DFT results

formula	case	theory	remark	average M–OH bond length for surface OH coordinated to 2 cations [Å]	avg. OH Bader charge (at the surface, bound to 2 cations) [e]
a free-standing (101) film of 5 cation layers cut from tetragonal (P42/nmc) HfO2	indexed on a 3.6 × 3.6 × 5.2 Å cell, with 1 HCl taken up on each face per 45 Å² cell	r2SCAN+rVV10	not checked against measurements	2.22	-0.71